DFT results

an amorphous HfO2 surface with an initial OH density of 6.7 nm⁻², after uptake of 6.7 HF nm⁻² (in-plane supercell area: 1.20 nm2) was studied in r²SCAN+rVV10 (remark: a rebuilt layer, which a real surface needn't reach; one patch of a glass that a learned potential made), where its mean Bader charge of lifted surface O bonded to 1 H from the added atoms, before modification equals -1.28 e and its Bader charge after modification (mean), lifted surface O bonded to 1 added H equals -1.22 e. Within r²SCAN+rVV10, the HCl-exposed hydroxylated wurtzite ZnO(0001) surface (initially 5.6 bridging OH per nm², 3.7 HCl per nm² adsorbed) (in-plane supercell area: 1.08 nm2) (remark: a rebuilt layer, which a real surface needn't reach; the polar slab has an unscreened field) is found to have an initial mean Bader charge of surface Zn later bonded to 1 added Cl of 1.31 e, a mean net atomic charge (Bader) after modification, surface Zn with 1 added Cl neighbors of 1.27 e, an initial mean bond distance to back-bonded O neighbors, intact bonds, for surface Zn that takes up 1 added Cl of 1.984 Å and an avg. Zn-O back bond length, modified surface, intact bonds, surface Zn with 1 added Cl of 1.990 Å. restructured a-Al2O3 with OH groups after adsorption of 3.6 HF molecules per nm² (in-plane supercell area: 1.11 nm2) was studied in r²SCAN+rVV10 (remark: a rebuilt layer, which a real surface needn't reach; one patch of a glass that a learned potential made), where its initial mean Bader charge of surface O later bonded to 1 added H equals -1.58 e, its mean net atomic charge (Bader) after modification, surface O with 1 added H neighbors equals -1.40 e, its initial mean bond distance to back-bonded Al neighbors, intact bonds, for surface O that takes up 1 added H equals 1.916 Å and its avg. O-Al back bond length, modified surface, intact bonds, surface O with 1 added H equals 1.928 Å. Within r²SCAN+rVV10, the clean (10-10) surface of AlN following HCl adsorption to a coverage of 9.7 molecules/nm² (in-plane supercell area: 0.93 nm2) (remark: a rebuilt layer, which a real surface needn't reach) is found to have an initial mean Bader charge of surface N later bonded to 1 added H of -2.45 e, a mean net atomic charge (Bader) after modification, surface N with 1 added H neighbors of -2.07 e, an initial mean bond distance to back-bonded Al neighbors, intact bonds, for surface N that takes up 1 added H of 1.829 Å and an avg. N-Al back bond length, modified surface, intact bonds, surface N with 1 added H of 1.891 Å.